Computed values

Within PBEsol, the aluminum (311) surface [Fm-3m] (6.1 Å thick layer) is found to have a vacuum work function of 4.20 eV. Experiment gives Al (Fm-3m) a work function of 4.1 eV (gate electrode metal).